DFT-PBE run on omega-Ti(0001) surface, thickness t = 15.8 Å finished: electronic DOS in a window of about ±0.2 eV centered on the Fermi energy = 1.161 states/eV per atom
DFT-PBE run on TiW(001) surface (No. 11), thickness t = 15.4 Å (remark: doubtful: it includes the strain energy of another functional's geometry) finished: surface energy σ = 2.52 J m-2
DFT-HSE06 run on ScHO2 (No. 36), nanosheet, 1 ML finished: calculated electronic band gap = 5.27 eV
HSE06@PBE run on GaAl3PAs3(010) surface (No. 8), thickness t = 10.0 Å finished: calculated electronic band gap = 1.51 eV
rSCAN run on SnGeSiN4 (No. 6), V(Ge)⁰ center (site 1 of 2), 28 atoms per supercell finished: highest spin moment of any atom = 0.645 μB
DFT (LDA) run on SnSiTe (No. 129), P(Te) center, on 1 of 8 sublattice sites (remark: doubtful: it includes the strain energy of another functional's geometry) finished: substitutional energy = 0.78 eV
PET-OMat-S (machine-learned potential) run on VMo3N4 (P-3m1), Ti substituting for V, 1 in 4 finished: substitutional energy = -0.93 eV
DFT (LDA) run on In4Ga2P3As3 (No. 1) finished: calculated gap between the highest occupied and lowest unoccupied levels = 0.000 eV
r2SCAN+rVV10 run on WMoSe3Te (P3m1), neutral Te-on-Mo antisite, 24-atom cell, from the pure elements (remark: doubtful: it includes the strain energy of another functional's geometry) finished: defect formation energy = 5.61 eV
DFT-HSE06 run on tetragonal zircon BiVO4 (No. 141) finished: calculated electronic band gap = 3.68 eV
MS2 run on LiF (Fm-3m), (001) surface, 13.7 Å film (remark: doubtful: it includes the strain energy of another functional's geometry) finished: surface energy σ = 0.33 J m-2 [expt.: LiF (Fm-3m): surface energy = 0.34 J/m² (single crystal, solid-vapour)]
PBEsol+D3 run on InGa2Sb3(100) surface (No. 119), thickness t = 6.6 Å (remark: doubtful) finished: work function φ = 4.43 eV
rev-vdW-DF2 run on 1T-FeCl2 (No. 164), nanosheet, 3 ML finished: magnetic moment = 1.33 μ_B/atom
rSCAN run on Sn2Ge2Se2STe (Pm) (remark: doubtful: it includes the strain energy of another functional's geometry) finished: ΔHf = -0.25 eV atom⁻¹
PBE+D3(BJ) run on Sb2Se2Te (No. 160), nanosheet, 1 ML finished: ΔHf = -0.15 eV atom⁻¹
PET-MAD-S 1.6 (machine-learned potential) run on ordered Mg2Si0.25Ge0.75 (No. 221) finished: modulus of rigidity (Hill average) = 46.80 GPa, polycrystalline Young's modulus (Hill) = 109.8 GPa, highest Gamma-point phonon wavenumber of the calculated cell = 342.6 cm^-1, energy relative to the composition-weighted average of Mg2Ge and Mg2Si in their Fm-3m forms = -0.205 meV/atom, Voigt-Reuss-Hill Poisson ratio ν_VRH = 0.173, isotropic aggregate VP = 6.447 km/s
MACE-MPA-0 (machine-learned potential) run on Ba3ZrSn2O9 (No. 164) finished: bulk modulus = 136 GPa
WC run on wurtzite BP(10-10) surface (No. 186), thickness t = 13.8 Å (remark: doubtful: it includes the strain energy of another functional's geometry) finished: surface energy σ = 1.73 J m-2
DFT-PBEsol run on YScIn2N4 (No. 12) finished: lowest zone-center optical phonon frequency (negative if imaginary) = 118.7 cm^-1
DFT-HSE06 run on ordered CdS0.5Se0.5(11-20) surface (No. 156), thickness t = 4.2 Å finished: calculated electronic band gap = 3.22 eV
MACE-MPA-0 (machine-learned potential) run on PdNi4 (No. 166) finished: atomic volume = 12.0 Å^3/atom
DFT (LDA) run on ordered WS1.5Se0.5 (No. 31), nanosheet, 3 ML (remark: doubtful) finished: electron affinity = 5.04 eV
optB88-vdW run on CaCu5-type LaNi5 finished: electronic DOS in a window of about ±0.4 eV centered on the Fermi energy = 1.098 states/eV per atom, degree of spin polarisation around EF = -27.89 %, highest spin moment of any atom = 0.312 μB
DFT-r2SCAN run on TiZrCN (No. 160), V(Ti)⁰ center, 28-atom simulation cell, with respect to the elemental phases finished: defect formation energy = 5.78 eV